Calculated properties

Formula & Space group & System & Theory & Remark & Result & measured \\
\hline
monoclinic ZnSiO₃ & Cm & [001] axis strained uniaxially by +2% & rigid-ion Morse (force field) & - & ΔE vs. the undeformed cell 1.548 meV atom⁻¹; σ (uniaxial, tension positive) 2.468 GPa & - \\
orthorhombic RuCo₂NiSi₈ & Cmmm & -1% isotropic strain within the (001) plane & GGA-PBEsol & - & average volume per atom 13.1 Å3/atom & - \\
orthorhombic In₂Al₂P₃Sb & Amm2 & Imm2 atomic arrangement & PW91 & doubtful: it includes the strain energy of another functional's geometry & formation energy -0.32 eV/atom & - \\
HgMgSe2 & P63mc & - & PET-OMat-S (machine-learned potential) & - & relative total energy (P3m1 phase taken as zero) 5.99 meV atom⁻¹ & - \\
CdBe2N2 & P-3m1 & - & GGA-PBEsol & - & elastic Debye temperature θ_D 569.2 K & - \\
orthorhombic GaBP₂ & I2₁2₁2₁ & - & PBE+D3(BJ) & - & effective mass of electrons 0.29 m0 & - \\
AgBr & - & atomically thin sheet & r²SCAN & - & mean 2D Young's modulus 8.17 N/m & - \\
monoclinic Sc₂In₃AlN₆ & Pm & uniaxial [100] strain of +2%, laterally clamped & GGA-PBEsol & - & ΔE vs. the undeformed cell 4.717 meV atom⁻¹; σ (uniaxial, tension positive) 6.751 GPa & - \\
orthorhombic W₃Ge₂Si₄ & Fmm2 & +0.8% isotropic strain within the (010) plane & r²SCAN & - & average volume per atom 14.2 Å3/atom & - \\
trigonal SiC & P3m1 & at a pressure of 4.5 GPa & PBE+D3 & - & direction-averaged hole mass m_h (harmonic mean) 0.582 m0 & SiC (4H, P63mc) at ambient pressure: hole mass = 1 m_e (density-of-states) \\
monoclinic BiSb₃SeTe₅ & Cm & - & PBE+D3(BJ) & - & cell parameter a 15.14 Å; cell parameter along the b axis 4.215 Å; c lattice constant 9.614 Å; calculated density 7.012 g/cm^3; mean nearest-neighbor separation 2.866 Å; conventional-cell β 94.71 degrees & - \\
W3S4Se2 & - & sheet, -1.5% uniaxial strain along a shortest lattice vector & GGA-PBE & doubtful & ionisation energy 5.12 eV & - \\
monoclinic Hf₂Ti₃N₅ & C2/m & - & LDA & - & mean density of states in a window of roughly ±0.2 eV centred on E_F 0.411 states/eV per atom & - \\
rhombohedral ScSbSe₂Te & R3m & - & GGA-PBEsol & - & calculated band-gap energy 0.47 eV & - \\
tetragonal GeSi₅ & I-4m2 & -0.75% isotropic strain within the (001) plane & SevenNet-0 (machine-learned potential) & - & lowest optical phonon frequency at Γ (imaginary shown as negative) 129.9 1/cm & - \\
hexagonal SiSn & P6₃mc & - & GFN1-xTB (tight binding) & - & relative total energy (Pmma phase taken as zero) 543.8 meV atom⁻¹ & - \\